Simulation summary

We ran harmonic transition-state theory on RPBE//rev-vdW-DF2 on the reaction Mo(CH2CHCH2)Cp(CO)2* + H* → Mo(CH2CHCH2)(CO)2* + CpH* on Mo(321) (remark: an adsorbate's ring lies on the surface, and has nearly left its metal; the barrier may be far too high, as the path may not begin at the reactant's lowest pose; only an estimate, as no saddle converged) and found that its log10 of the forward rate constant in s⁻¹ (200 °C, per site at unit coverages) is 0.6, its log10 of the forward rate constant in s⁻¹ (300 °C, per site at unit coverages) is 2.8 and its log10 of the forward rate constant in s⁻¹ (400 °C, per site at unit coverages) is 4.4.
When the reaction Ti(N(CH3)2)3Cp(NH)* → Ti(HN(CH3)2)(N(CH3)2)2CpN* on N/Ti-terminated TiN(100) is calculated with harmonic transition-state theory on RPBE//rev-vdW-DF2 (remark: only an estimate, as no saddle converged; further bonds break past the saddle), the log10 of the forward rate constant in s⁻¹ (200 °C) is 5.4, the log10 of the forward rate constant in s⁻¹ (300 °C) is 6.9, the log10 of the forward rate constant in s⁻¹ (400 °C) is 7.9 and the log10 of the backward rate constant in s⁻¹ (300 °C) is -1.8.
When SiI4(ads) → SiI3(ads) + I(ads) on tetragonal MoSi2(110) (Mo/Si termination) is calculated with harmonic transition-state theory on optB88-vdW//rev-vdW-DF2 (remark: the same calculation in rev-vdW-DF2 missed its lab check on barriers; the barrier may be too low, as DFT didn't follow the whole path), the log10 of the forward rate constant in s⁻¹ (200 °C) is 9.4, the log10 of the forward rate constant in s⁻¹ (300 °C) is 10.0, the log10 of the forward rate constant in s⁻¹ (400 °C) is 10.3, the log10 of the backward rate constant in s⁻¹ (300 °C, per site at unit coverages) is 2.6 and the log10 of the reaction probability per collision from the gas (300 °C) is 0.0.
When the elementary step cyclo[CCH(O)CH2CH2CCHCHCH2]* + O* -> cyclo[CCH(O)CH2CH2CCHCHCH]* + OH* on the Rh(100) surface is calculated with harmonic transition-state theory on r2SCAN+rVV10//rev-vdW-DF2 (remark: the same calculation in rev-vdW-DF2 missed its lab check on barriers), the log10 of the forward rate constant in s⁻¹ (200 °C, per site at unit coverages) is 1.5, the log10 of the forward rate constant in s⁻¹ (300 °C, per site at unit coverages) is 3.5, the log10 of the forward rate constant in s⁻¹ (400 °C, per site at unit coverages) is 4.9 and the log10 of the backward rate constant in s⁻¹ (300 °C, per site at unit coverages) is 0.6.
We ran harmonic transition-state theory on r2SCAN+rVV10//rev-vdW-DF2 on the reaction Ru(CH3)Cp(CO)2* + H* → Ru(CH3)(CO)2* + CpH* on Ru(0001) precovered with 10.1 H per nm² (in-plane cell area 1.59 nm²) (remark: the same calculation in rev-vdW-DF2 missed its lab check on clean surfaces' barriers; the layer rearranges into a higher form than its reference, and a lower one may exist; the search may have missed a lower arrangement of the layer; the path may rise further; only an estimate, as no saddle converged; may be too fast, as any rise to the separated fragments isn't counted) and found that its log10 of the forward rate constant in s⁻¹ (200 °C, per site at unit coverages) is -16.3, its log10 of the forward rate constant in s⁻¹ (300 °C, per site at unit coverages) is -10.9 and its log10 of the forward rate constant in s⁻¹ (400 °C, per site at unit coverages) is -7.0.
When the reaction HfCp2NCl* → HfCp2Cl* + N* on Hf/N-terminated HfN(100) is calculated with harmonic transition-state theory on RPBE//rev-vdW-DF2 (remark: only an estimate, as no saddle converged), the log10 of the forward rate constant in s⁻¹ (200 °C) is -25.8, the log10 of the forward rate constant in s⁻¹ (300 °C) is -19.4, the log10 of the forward rate constant in s⁻¹ (400 °C) is -14.9 and the log10 of the backward rate constant in s⁻¹ (300 °C, per site at unit coverages) is 6.3.
When the reaction Ti(N(CH3)2)4* → Ti(CH3NCH2)(N(CH3)2)3* + H* on Si-terminated C54-TiSi2(111) precovered with 7.7 CH3 per nm² (1.82 nm² cell) is calculated with harmonic transition-state theory on rev-vdW-DF2 (remark: this method missed its lab check on clean surfaces' barriers; the surface itself rearranges; may be too fast, as any rise to the separated fragments isn't counted), the log10 of the forward rate constant in s⁻¹ (200 °C) is -5.5, the log10 of the forward rate constant in s⁻¹ (300 °C) is -2.5, the log10 of the forward rate constant in s⁻¹ (400 °C) is -0.4 and the log10 of the reaction probability per collision from the gas (300 °C, if the layer doesn't block it) is -16.6.
We ran harmonic transition-state theory on rev-vdW-DF2 on bond scission in Ir(CH2CHCH2)3* to give Ir(CH2CHCH2)2* and CH2CHCH2* on Ir(211) with a pre-existing NH adlayer of density 7.7 nm⁻² (in-plane cell area 1.82 nm²) (remark: this method missed its lab check on clean surfaces' barriers; may be too fast, as any rise to the separated fragments isn't counted) and found that its log10 of the forward rate constant in s⁻¹ (200 °C) is 7.3, its log10 of the forward rate constant in s⁻¹ (300 °C) is 8.3, its log10 of the forward rate constant in s⁻¹ (400 °C) is 9.0 and its log10 of the reaction probability per collision from the gas (300 °C, if the layer doesn't block it) is 0.0.
We ran harmonic transition-state theory on optB88-vdW//rev-vdW-DF2 on the dissociation of adsorbed cyclo[C(CH2CH3)(SiH3)CHCHCHCH] into adsorbed EtCp and SiH3 on the Co/Si-terminated (110) surface of CoSi2 (remark: the same calculation in rev-vdW-DF2 missed its lab check on barriers; a lower path, on which other bonds change too, may exist; it probably has a faster way to split) and found that its log10 of the forward rate constant in s⁻¹ (200 °C) is -6.8, its log10 of the forward rate constant in s⁻¹ (300 °C) is -3.3, its log10 of the forward rate constant in s⁻¹ (400 °C) is -0.8, its log10 of the backward rate constant in s⁻¹ (300 °C, per site at unit coverages) is -9.6 and its log10 of the reaction probability per collision from the gas (300 °C) is -9.9.
When Al(C2H5)2Cl* dissociating to Al(C2H5)Cl* + C2H5* on Al/Cu-terminated η2 CuAl(001) in the b < c < a axis convention is calculated with harmonic transition-state theory on optB88-vdW//rev-vdW-DF2 (remark: the same calculation in rev-vdW-DF2 missed its lab check on barriers; no saddle was found on the path), the log10 of the forward rate constant in s⁻¹ (200 °C) is 12.6, the log10 of the forward rate constant in s⁻¹ (300 °C) is 12.8, the log10 of the forward rate constant in s⁻¹ (400 °C) is 13.0, the log10 of the backward rate constant in s⁻¹ (300 °C, per site at unit coverages) is 9.9 and the log10 of the reaction probability per collision from the gas (300 °C) is 0.0.
When AlCl3F(ads) → AlCl2F(ads) + Cl(ads) on RuAl(110) with mixed Al/Ru termination is calculated with harmonic transition-state theory on RPBE//rev-vdW-DF2, the log10 of the forward rate constant in s⁻¹ (200 °C) is 8.8, the log10 of the forward rate constant in s⁻¹ (300 °C) is 9.5, the log10 of the forward rate constant in s⁻¹ (400 °C) is 10.0 and the log10 of the backward rate constant in s⁻¹ (300 °C, per site at unit coverages) is 6.7.
We ran harmonic transition-state theory on r2SCAN+rVV10//rev-vdW-DF2 on surface decomposition of C2H4* to CH2CH* + H* on the Al termination of NiAl(100) (remark: the same calculation in rev-vdW-DF2 missed its lab check on barriers) and found that its log10 of the forward rate constant in s⁻¹ (200 °C) is 0.2, its log10 of the forward rate constant in s⁻¹ (300 °C) is 2.4, its log10 of the forward rate constant in s⁻¹ (400 °C) is 4.0, its log10 of the backward rate constant in s⁻¹ (300 °C, per site at unit coverages) is 1.8 and its log10 of the reaction probability per collision from the gas (300 °C) is 0.0.
When Cl loss from WO2Cl2* to give WO2Cl* and Cl* on the Si-terminated (112) facet of tetragonal-phase WSi2 already carrying 5.6 I adatoms per nm² (in-plane cell area 1.24 nm²) is calculated with harmonic transition-state theory on optB88-vdW//rev-vdW-DF2 (remark: the same calculation in rev-vdW-DF2 missed its lab check on clean surfaces' barriers; the surface itself rearranges; the layer rearranges into a lower form than its reference; an adsorbed state may be short-lived; the saddle has no imaginary mode on a rigid slab; counts from the reactant's rearranged layer; the top may be too high, as its layer is in a higher form than the reactant's; may include a further rebuilding of the surface; may be too fast, as any rise to the separated fragments isn't counted), the log10 of the forward rate constant in s⁻¹ (200 °C) is 7.1, the log10 of the forward rate constant in s⁻¹ (300 °C) is 8.1 and the log10 of the forward rate constant in s⁻¹ (400 °C) is 8.7.
When the elementary step cyclo[CCH(O)CHCHCH]* + O* -> cyclo[C(O)CCHCHCH]* + OH* on the Cu(111) surface is calculated with harmonic transition-state theory on optB88-vdW//rev-vdW-DF2 (remark: the same calculation in rev-vdW-DF2 missed its lab check on barriers), the log10 of the forward rate constant in s⁻¹ (200 °C, per site at unit coverages) is 7.9, the log10 of the forward rate constant in s⁻¹ (300 °C, per site at unit coverages) is 8.9, the log10 of the forward rate constant in s⁻¹ (400 °C, per site at unit coverages) is 9.6 and the log10 of the backward rate constant in s⁻¹ (300 °C, per site at unit coverages) is 2.1.
We ran harmonic transition-state theory on rev-vdW-DF2 on the reaction SiBr2N(CH3)2* → SiBrN(CH3)2* + Br* on Sc/Si-terminated ScSi(010) (axes c < a < b) (remark: this method missed its lab check on barriers; a reactant or product has no intact minimum; further bonds break past the saddle) and found that its log10 of the forward rate constant in s⁻¹ (200 °C) is 11.8, its log10 of the forward rate constant in s⁻¹ (300 °C) is 12.0 and its log10 of the forward rate constant in s⁻¹ (400 °C) is 12.1.
When the reaction SiCl4* → SiCl3* + Cl* on Co/Si-terminated CoSi(100) precovered with 3.2 Me-amd per nm² (1.56 nm² cell, Me-amd: N,N'-dimethylacetamidinate) is calculated with harmonic transition-state theory on RPBE//rev-vdW-DF2 (remark: the layer has a lower arrangement that the search missed; the barrier may be too low, as DFT didn't follow the whole path; a lower path may have been missed; may be too fast, as any rise to the separated fragments isn't counted), the log10 of the forward rate constant in s⁻¹ (200 °C) is -3.7, the log10 of the forward rate constant in s⁻¹ (300 °C) is -0.8 and the log10 of the forward rate constant in s⁻¹ (400 °C) is 1.2.